Within the Bethe-Salpeter equation for an X-ray absorption spectrum (on r2SCAN's bands), CuBe2GaTe4 [I-4] (remark: at one of Be's 2 sites) is found to have a X-ray absorption cross section at the first maximum of the beryllium K edge from the Bethe–Salpeter equation of 7.50 Mb.

orthorhombic CdBeS2 [#33] was studied in the Bethe-Salpeter equation for an X-ray absorption spectrum (on r2SCAN's bands), where its X-ray absorption cross section at the first maximum of the beryllium K edge from the Bethe–Salpeter equation equals 10.3 Mb.